Calculated properties

1. zinc-blende GaAs (F-43m), interstitial tantalum (Ta_i), charge q = +1, electron spin 1, symmetry ≈ C_3v: DD-PBE0 on HSE06 geometries summed spin population Σρ(As) 0.56 electrons, summed spin population Σρ(Ga) 0.29 electrons, summed spin population Σρ(Ta) 1.16 electrons